DFT results

TbCd$_2$ (P6/mmm, #191) was studied in DFT (r2SCAN), where its average Bader volume per Tb atom equals 19.9 Å^3 and its average Bader volume per Cd atom equals 26.4 Å^3.